{"formula": "TaIrCo2", "sg": "P4/mmm, no. 123", "xc": "DFT (PBE)", "remark": "without LO-TO splitting", "highest zone-center phonon frequency [cm-1]": 231}
{"formula": "hexagonal Ta5Si3", "sg": "P63/mcm, no. 193", "xc": "r²SCAN+rVV10", "density of states within about 0.4 eV of the Fermi level [states/eV per atom]": 0.578}
{"formula": "InGa3O6", "sg": "R3, no. 146", "case": "-2.4% biaxial strain parallel to (0001)", "xc": "DFT (PBEsol)", "volume [Å³/atom]": 10.1}
{"formula": "Na2HOI", "sg": "Pnma, no. 62", "xc": "PBE+D3(BJ)", "remark": "doubtful", "hole mass (harmonic mean over directions) [m_e]": 2.786}
{"formula": "Pd", "xc": "r2SCAN meta-GGA", "density of states within about 0.2 eV of the Fermi level [states/eV per atom]": 2.063, "mean Fermi velocity [10⁵ m/s]": 2.924, "shear modulus (Hill average) [GPa]": 42.16, "Young's modulus (Hill average) [GPa]": 117.6, "elastic constant C11 [GPa]": 217.3, "elastic constant C12 [GPa]": 171.6, "lab value": "shear modulus = 48.1 GPa (293 K), Young's modulus = 123 GPa (polycrystal, 293 K), C11 = 234.1 GPa (fcc, 0 K), C12 = 176.1 GPa (fcc)"}
{"formula": "Al2SeS", "sg": "R3m", "xc": "PBE+D3", "remark": "without LO-TO splitting", "highest zone-center phonon frequency [cm-1]": 477}
{"formula": "Ge7Si", "sg": "P3m1, no. 156", "case": "-1% biaxial strain parallel to (0001)", "xc": "MACE-MPA-0 (machine-learned potential)", "volume [Å³/atom]": 22.7}
{"formula": "Hf2ZrTiS8", "case": "2D form", "xc": "DFT (PBE)", "electron affinity [eV]": 5.55}
{"formula": "HfSnTe4", "case": "2D form", "xc": "HSE06 hybrid DFT", "remark": "doubtful: this k-mesh is coarse for a metal", "work function [eV]": 5.53}
{"formula": "MgCd2ZnO4", "sg": "Cm", "case": "at 20 GPa", "xc": "DFT (PBEsol)", "volume [Å³/atom]": 10.2}
{"formula": "Pb2AlTaO6", "sg": "P4/mmm", "xc": "DFT (PBE)", "calculated smallest direct gap [eV]": 1.538}
{"formula": "Pb4C3Ge", "sg": "Amm2, no. 38", "xc": "DFT (PBEsol)", "volume [Å³/atom]": 21.4}
{"formula": "Ba3ZrTi2O9", "sg": "P4mm", "case": "+1.2% uniaxial strain along [100]", "xc": "PET-OMat-S (machine-learned potential)", "volume [Å³/atom]": 14.0}
{"formula": "Co6MnO8", "sg": "R-3m, no. 166", "xc": "MACE-MPA-0 (machine-learned potential)", "remark": "doubtful", "shear modulus (Hill average) [GPa]": 61.40, "Young's modulus (Hill average) [GPa]": 159.1, "Poisson's ratio (Hill average)": 0.295, "longitudinal speed of sound in a polycrystal [km/s]": 6.136, "transverse speed of sound in a polycrystal [km/s]": 3.307, "elastic Debye temperature [K]": 500.7}
{"formula": "Au3PS4", "sg": "Pmn21, no. 31", "xc": "DFT (PBEsol)", "volume [Å³/atom]": 20.9}
{"formula": "RuIrO4", "sg": "P-421m", "case": "+3% biaxial strain in the (110) plane", "xc": "DFT (PBEsol)", "calculated band gap [eV]": 0.00}
{"formula": "WMo2VS8", "sg": "Imm2, no. 44", "case": "applied [001]–[010] shear of +1.5%", "xc": "r²SCAN+D3(BJ)", "density of states within about 0.4 eV of the Fermi level [states/eV per atom]": 0.216, "energy relative to the unstrained cell [meV/atom]": 0.186, "shear stress [GPa]": 0.225}
{"formula": "polar orthorhombic ZrO2", "case": "-3% (001) biaxial strain, out-of-plane dimension fixed", "xc": "HSE06@PBE", "calculated band gap [eV]": 5.96, "lab value": "unstrained ZrO2 (phase not stated): band gap = 5.8 eV"}
{"formula": "GeSi3", "sg": "P-4m2, no. 115", "xc": "DFT (PBE)", "shear modulus (Hill average) [GPa]": 58.68, "Young's modulus (Hill average) [GPa]": 142.1, "elastic constant C11 [GPa]": 167.7, "elastic constant C12 [GPa]": 26.39, "elastic constant C13 [GPa]": 51.82}
{"formula": "Y2Ga2AlInN6", "sg": "P1, no. 1", "xc": "HSE06@PBE", "calculated smallest direct gap [eV]": 3.606}
{"formula": "WCu", "sg": "R-3m, no. 166", "xc": "DFT (PBEsol)", "density of states within about 0.2 eV of the Fermi level [states/eV per atom]": 0.610, "mean Fermi velocity [10⁵ m/s]": 5.648}
{"formula": "SnGeO4", "sg": "I-4, no. 82", "xc": "DFT (PBE)", "mean electron effective mass [m_e]": 0.53}
{"formula": "TaPbSe2", "sg": "P-6m2, no. 187", "case": "-1% strain applied along the [11-20] axis", "xc": "DFT (PBEsol)", "density of states within about 0.2 eV of the Fermi level [states/eV per atom]": 0.409, "mean Fermi velocity [10⁵ m/s]": 5.151, "energy relative to the unstrained cell [meV/atom]": 0.791, "uniaxial stress, positive in tension [GPa]": -1.183}
{"formula": "In2PI", "sg": "P-6m2", "case": "at 1 GPa", "xc": "HSE06@PBE", "calculated band gap [eV]": 0.67}